Computed values

2 RuH2(PF3)4(g) + 3 SiCl4(g) + 4 H2(g) → Ru2Si3(s) + 8 PF3(g) + 12 HCl(g)
functional: RPBE//rev-vdW-DF2
remark: this method missed its lab check, putting depositions too far uphill
E_elec(products) − E_elec(reactants): 8.59 eV
Gibbs free energy of reaction at 200 °C and 1 bar partial pressure of each gas: -0.15 eV
Gibbs free energy of reaction at 300 °C and 1 bar partial pressure of each gas: -1.85 eV
Gibbs free energy of reaction at 400 °C and 1 bar partial pressure of each gas: -3.53 eV

reaction Ir(cod)Cp(g) + 69/2 O3(g) → Ir(s) + 13 CO2(g) + 69/2 O2(g) + 17/2 H2O(g), cod: 1,5-cyclooctadiene
functional: rev-vdW-DF2
remark: this method missed its lab check, putting depositions too far uphill
E_elec(products) − E_elec(reactants): -117.51 eV
Gibbs free energy of reaction at 200 °C and 1 bar partial pressure of each gas: -131.35 eV
Gibbs free energy of reaction at 300 °C and 1 bar partial pressure of each gas: -134.37 eV
Gibbs free energy of reaction at 400 °C and 1 bar partial pressure of each gas: -137.30 eV

reaction Co(iPr-amd)2(g) + 17/10 SiH4(g) → Co(s) + 17/10 SiH3N(C(CH3)(NCH(CH3)2))(CH(CH3)2)(g) + 1/4 CH3CH2CH3(g) + 3/5 HCN(g) + 21/20 CH4(g), iPr-amd: N,N'-diisopropylacetamidinate
functional: r2SCAN+rVV10//rev-vdW-DF2
remark: this method missed its lab check, putting depositions too far uphill
E_elec(products) − E_elec(reactants): -1.47 eV
Gibbs free energy of reaction at 200 °C and 1 bar partial pressure of each gas: -2.23 eV
Gibbs free energy of reaction at 300 °C and 1 bar partial pressure of each gas: -2.40 eV
Gibbs free energy of reaction at 400 °C and 1 bar partial pressure of each gas: -2.57 eV

WCl6/HCHO process for W, WCl6(g) + 3 HCHO(g) → W(s) + 3 CO(g) + 6 HCl(g)
functional: r2SCAN+rVV10//rev-vdW-DF2
remark: this method missed its lab check, putting depositions too far uphill
E_elec(products) − E_elec(reactants): 2.53 eV
Gibbs free energy of reaction at 200 °C and 1 bar partial pressure of each gas: -1.34 eV
Gibbs free energy of reaction at 300 °C and 1 bar partial pressure of each gas: -2.04 eV
Gibbs free energy of reaction at 400 °C and 1 bar partial pressure of each gas: -2.74 eV